[rev-vdW-DF2] CHCHC(O)CCHC + O → CCHC(O)CCHC + OH reaction with all species adsorbed on Mo(110) (remark: not checked against measurements): reaction energy (each species adsorbed separately) = 0.96 eV